Task: estimate the r2SCAN+rVV10 result for Cl substituting for Ni at the coincidence interface of NiAl(110) with two sheets of graphene (one solute atom per 1.04 nm², matched at 9:20 surface cells, rotated by 30°, graphene strained by 0.8% and -1.2%) (remark: not checked against measurements; an idealized interface, with no sites tried inside the graphene; the solute relaxes over 1 Å off that site).
Answer: impurity segregation energy at the most favourable site with respect to a substitutional lattice site in bulk NiAl (negative = exothermic) -4.32 eV

Task: estimate the RPBE on r2SCAN geometries result for a knocked-on oxygen atom in hafnium oxide (HfO2) (monoclinic baddeleyite structure, axes a < b < c, β = 99°, bonded to 3 Hf, 192-atom cell at 0 K, kicked along [0.79 -1 0.68], 33° from pointing at a bonded neighbour, on a line that passes 1.0 Å from the O atom 2.6 Å ahead, one trajectory after a recoil of 29.7 eV) (remark: not checked against measurements).
Answer: E_stored (relaxed defect configuration) 4.99 eV

Q: What does B2GP-PLYP-D3(BJ)//ωB97X-D3(BJ) give for the gas-phase ion-pair formation e⁻ + ZnCl2(NHMe2) → ZnCl(NHMe2)⁺ + Cl⁻ + e⁻ (remark: not checked against measurements)?
A: The thermodynamic threshold energy at 0 K is 6.91 eV.

Q: What does r2SCAN+rVV10//rev-vdW-DF2 give for the reaction Rh(hfac)* → Rh* + hfac* on Rh(111) (hfac: hexafluoroacetylacetonate) (remark: the same calculation in rev-vdW-DF2 missed its lab check; the slab's lower magnetic state isn't used)?
A: The Ea from the adsorbed reactant is 0.32 eV.

Q: What does r2SCAN ΔSCF on r2SCAN+rVV10 geometries give for a surface Al atom (bonded to 6 Ru and 3 Al, and to Cl of the adsorbate; level with the adsorbate-free surface's top heavy atom) beside reacted HfCl4 (split into Cl3Hf (on Al and Ru) and Cl (on Al and Ru)) on clean RuAl(110) slab (coverage 1.00 per nm²) (remark: its lab check passed, but had no case like this; its calibration, in a metal, may not carry over; other products may be lower)?
A: The Fermi-referenced Al 2p3/2 XPS binding energy calibrated to a single measured peak is 72.42 eV.

Task: estimate the RPBE//rev-vdW-DF2 result for the surface reaction HCHO_ads → CH2_ads + O_ads on single-crystal Co(0001).
Answer: Ea from the adsorbed reactant 0.75 eV and apparent activation energy relative to the gas-phase reactant 0.50 eV

Task: estimate the PBEsol (partly with r2SCAN force constants) + T-matrix and Boltzmann transport result for C_O in alpha-alumina (charge -2, no free-carrier scattering, 1e20 defects/cm³, averaged over directions) (remark: the same calculation in r2SCAN missed its lab check on dopants that give free carriers; the defect's scattering is probably a little low; the change in the bonds probably reaches beyond the atoms calculated).
Answer: lattice thermal conductivity at room temperature with defect scattering from force-constant changes only 31.4 W/m-K

Task: estimate the LAK ΔSCF on r2SCAN geometries result for a Ga atom (neighbours O at 1.85, 1.91, 1.96 and 2.06 Å; H at 1.67 Å; nearest metal Zn at 3.05 Å; 1.67 Å from the defect) at interstitial H (charge -1; as H on metal; nearest metals Ga at 1.7 Å, In at 2.3 Å, Ga at 2.5 Å, Ga at 2.6 Å and Zn at 3.1 Å) in amorphous InGaZnO4 (cooled at 270 K/ps) (remark: not checked against measurements; a learned potential made the glass; usually not the lowest form at this charge; without the cell's charged background, about 0.2 eV higher per unit of positive charge).
Answer: Ga 2p BE shift vs. mean Ga BE of the defect-free film -0.62 eV

Task: estimate the r²SCAN result for a Si atom (bonded to 3 O at 1.59 to 1.74 Å and 1 Si at 2.36 Å; 1.4 Å from the defect's centre; 2.9 Å into the amorphous SiO2 from the electrode's outer plane) at an O vacancy (3.8 Å into the amorphous SiO2 from the electrode's outer plane) in a stack of amorphous SiO2 sandwiched between TiN(001) electrodes with 1.7 additional O atoms/nm² (remark: one small model of the interface).
Answer: silicon net charge from Bader partitioning of the ground-state density 2.54 e and increase in electron population on the core-hole atom from states within about 1 eV of the Fermi energy 0.07

Task: estimate the DD-RSH-CAM result for Sc_In in zinc blende indium phosphide in F-43m.
Answer: only stable charge state 0.00 e

Q: What does HSE06 on r2SCAN geometries give for a Zn atom (neighbours O at 1.94, 1.97, 1.97 and 2.15 Å; nearest metal Ga at 2.73 Å; 2.83 Å from the defect) at an O vacancy (charge +1; the missing O was bonded to 1 In, 1 Ga and 2 Zn; nearest metals Zn at 1.8 Å, Zn at 1.9 Å, Ga at 2.3 Å, In at 2.5 Å and Zn at 2.8 Å) in a-InGaZnO (In:Ga:Zn = 1:3:6) (remark: not checked against measurements; a learned potential made the glass; the isotropic part lacks core polarization; this form is never the stable one in HSE06)?
A: The contact hyperfine coupling to the Zn-67 nucleus is -2.6 MHz, the ⁶⁷Zn hyperfine principal value (smallest in magnitude) is -0.1 MHz, the principal ⁶⁷Zn hyperfine coupling constant of intermediate magnitude is -3.5 MHz and the principal ⁶⁷Zn HFCC (largest in magnitude) is -4.3 MHz.

Q: What does harmonic transition-state theory on optB88-vdW//rev-vdW-DF2 give for the reaction CH3CCH2* → CH2CCH2* + H* on N-terminated ε-TaN(10-11) (remark: the same calculation in rev-vdW-DF2 missed its lab check on barriers)?
A: The log10 of the forward rate constant in s⁻¹ at 200 °C is 10.2, the log10 of the forward rate constant in s⁻¹ at 300 °C is 10.7, the log10 of the forward rate constant in s⁻¹ at 400 °C is 11.1 and the log10(k_rev/s⁻¹) at 300 °C, per site at unit coverages is 2.8.

Task: estimate the PBE0-D3(BJ)//ωB97X-D3(BJ) result for gaseous B(OiPr)2 (name: diisopropoxoboron) (remark: not checked against measurements).
Answer: vertical ionization energy 7.57 eV, IE_ad 5.57 eV, electron affinity at the fixed neutral geometry 0.02 eV, electron affinity E(optimized neutral) − E(optimized anion) 0.34 eV and vertical detachment energy of the anion 0.73 eV

Q: What does LAK on r2SCAN geometries give for an H atom (neighbours Ga at 1.52 Å (which has 3 O); nearest O at 2.15 and 2.50 Å) at an O vacancy holding one H (charge -1; as H on metal; the missing O was bonded to 2 In and 2 Ga; nearest metals In at 1.5 Å, Zn at 1.7 Å, In at 2.3 Å, Ga at 2.8 Å and Ga at 3.7 Å) in a-InGaZnO (In:Ga:Zn = 4:2:3) (remark: such values missed their lab check, which had only other elements; a learned potential made the glass; metals trap two of the electrons, and in HSE06 such forms are almost never as stable as charge +1)?
A: The quadrupolar coupling C_Q(²H) is 0.090 MHz and the electric field gradient asymmetry parameter is 0.01.

Q: What does r2SCAN + spin-orbit coupling + Boltzmann transport give for hexagonal Laves phase Be2Re (remark: the same calculation in r2SCAN missed its lab check)?
A: The electron-phonon resistivity at 373 K along [100] is 25.2 uOhm cm, the c-axis phonon-limited resistivity at 373 K is 17.8 uOhm cm and the direction-averaged phonon-limited resistivity at 373 K is 22.1 uOhm cm.

Task: estimate the HSE06 (partly with r2SCAN force constants) + T-matrix and Boltzmann transport result for Na on Zn's site in wurtzite ZnO in P63mc (charge -1, no free-carrier scattering, 1e20 defects/cm³) (remark: the same calculation in r2SCAN missed its lab check on dopants that give free carriers; the defect's scattering is probably a little low).
Answer: lattice thermal conductivity perpendicular to the c axis at room temperature 44.8 W/m-K and c-axis lattice thermal conductivity κL at room temperature 45.7 W/m-K

Q: What does rev-vdW-DF2 give for the band of the antisymmetric deformation of SiH3 bonded to Si (2 modes per cell) at the reacting site after the step Si2H6(g) → Si2H5* + H* (at two bonded surface atoms (bare Ge and bare Ge)) on otherwise H-covered Si(110) (1.3 nm² cell) (remark: the product may have lower forms)?
A: The harmonic vibrational frequency (intensity-weighted average) is 911 1/cm.

Task: estimate the LAK on r2SCAN geometries result for an O atom (bonded to 3 Ga and 1 Zn; 2.87 Å from the defect) at an O vacancy (charge 0; the missing O was bonded to 1 In, 1 Ga and 1 Zn; nearest metals Ga at 1.4 Å, Zn at 1.6 Å, In at 2.4 Å, Ga at 3.1 Å and In at 3.4 Å) in amorphous In-Ga-Zn oxide (In:Ga:Zn = 1:3:2) (remark: such values missed their lab check; a learned potential made the glass).
Answer: oxygen-17 quadrupolar coupling C_Q 3.64 MHz

Q: What does CCSD(T)//ωB97X-D3(BJ) give for the gas-phase dissociative electron attachment e⁻ + Nb(O)Me → NbO + CH3⁻ (remark: not checked against measurements; some of this molecule's thresholds have a large triples correction)?
A: The thermodynamic threshold energy at 0 K is 2.49 eV.

Task: estimate the RPBE//rev-vdW-DF2 result for the surface reaction CO2_ads → CO_ads + O_ads on single-crystal Ru(10-15) (remark: not checked against measurements).
Answer: reaction energy for separately adsorbed reactants and products -0.99 eV

Q: What does ωB97X-D3(BJ) give for gaseous PtCl4⁺ (doublet, rearranged, cation of: platinum tetrachloride) (remark: a ground state's spin is unsure)?
A: The Hirshfeld partial charge on platinum is 0.51 e, the Hirshfeld q_min(Cl) is -0.03 e, the max. Hirshfeld charge on one Cl atom is 0.23 e, the Hirshfeld spin population ρ_spin(Pt) is 0.51, the lowest spin population on an individual chlorine atom from Hirshfeld analysis is 0.00 and the maximum Hirshfeld atomic spin population for Cl is 0.44.

Q: What does ωB97M-V//ωB97X-D3(BJ) give for the gas-phase dissociation RhMe(CO)2⁻ → RhMe(CO)⁻ + CO (remark: not checked against measurements)?
A: The E_diss at 0 K is 1.21 eV.

Q: What does PBEsol + dilute-defect thermodynamics give for Si_i in titanium disilicide (TiSi2) in Fddd (in an open site, not as a dumbbell, lowest such form found, with a the shortest axis and c the longest) (remark: not checked against measurements)?
A: The effective defect formation energy E_f,eff from the local Arrhenius slope of concentration at 300 °C, stoichiometric compound is 2.55 eV, the effective formation energy at 300 °C with 0.2 at.% excess Si is 1.60 eV and the effective formation energy at 300 °C with 0.2 at.% excess Ti is 3.39 eV.

Q: What does r2SCAN with a full core hole give for an O atom (neighbours Ga at 1.87 Å (which has 5 O), Ga at 1.96 Å (5 O), Ga at 1.97 Å (5 O)) in Ga2O3 in the amorphous phase (defect-free, quenched sample 2, 1 eV broadening, energy scale calibrated to ZnO's measured peak) (remark: such values missed their lab check; a learned potential made the glass)?
A: The O K-edge onset energy (σ = 0.25 Mb) is 532.48 eV, the spectral centroid Ec of the oxygen K-edge absorption in the range 528 to 548 eV is 538.98 eV, the O K-edge XANES peak energy (peak 1 of 4) is 534.0 eV, the E_peak (O K-edge XAS, 2nd of 4 peaks) is 538.1 eV, the photon energy at the 3rd of 4 O K-edge absorption maxima is 540.4 eV and the energy position of peak 4 of 4 in the O K-edge X-ray absorption near-edge structure is 545.5 eV.